{"compound": "BaPdInGa", "space_group": "R3m", "system": "(11-20)-oriented surface, 8.9-Å-thick slab", "method": "optB88-vdW", "remark": "doubtful", "electronic DOS in a window of about ±0.2 eV centered on the Fermi energy [states/eV per atom]": 0.586}
{"compound": "Ca2NiCuSn4", "space_group": "Amm2", "system": "(010) surface, 8.7 Å film", "method": "r2SCAN+rVV10", "electronic DOS in a window of about ±0.2 eV centered on the Fermi energy [states/eV per atom]": 0.470}
{"compound": "W6Ag", "space_group": "R-3", "system": "(10-10) surface, 6.9 Å film", "method": "GGA-PBEsol", "electronic DOS in a window of about ±0.2 eV centered on the Fermi energy [states/eV per atom]": 0.831}
{"compound": "Hf6MoAl", "space_group": "I4/mmm", "system": "(100) surface, 4.5 Å film", "method": "GGA-PBEsol", "electronic DOS in a window of about ±0.2 eV centered on the Fermi energy [states/eV per atom]": 1.068}